Calculated properties

formula; space group; system; functional; ionization energy [eV]; experimental value
BiSrO₂I; Cmcm, #63; (100)-oriented surface, film thickness 8.8 Å; HSEsol; 6.29; -
orthorhombic InLiSe₂; -; (010)-oriented surface, film thickness 4.2 Å; rev-vdW-DF2; 6.29; -
wurtzite CdS; P6₃mc, #186; (101̄0)-oriented surface, film thickness 3.6 Å; HSE06@PBE; 6.42; CdS (P63mc): ionisation energy = 7.21 eV
PbSiGe₂; Pmn2₁, #31; (100)-oriented surface, film thickness 8.4 Å; PBE; 4.60; -
CdZnO₂; -; (110) surface slab, ~9 Å slab cut parallel to {100} of the cubic parent structure, with Ca occupying the outermost Cd sites; PBE; 3.90; -
rutile HfO₂; -; (001)-oriented surface, film thickness 6.4 Å; PBE; 6.41; -
Al2AsSb; P3m1; (11-20) surface, 6.3 Å film; PBE+D3; 5.12; -
BiSbSeTe₂; P2₁/m, #11; ultrathin sheet, number of layers: 2; r2SCAN+D3(BJ); 5.14; -
Zn₂Ca₂S₃Se; P3m1, #156; (112̄0)-oriented surface, film thickness 4.2 Å; PBE; 5.58; -
BiSbTe3; -; sheet; PBE; 5.20; -
Ga₂AsP; Cm, #8; (010)-oriented surface, film thickness 17.6 Å; PBEsol; 5.03; -
ZnO; -; (10-10) film, about 14 Å thick; HSE06@PBE; 7.33; -